Calculated properties

compound, system, method, onsite force constant Φii of the boron atom along any direction [eV/Å²]
3C-SiC, "B_C defect, charge -1", DFT-PBEsol, 25.6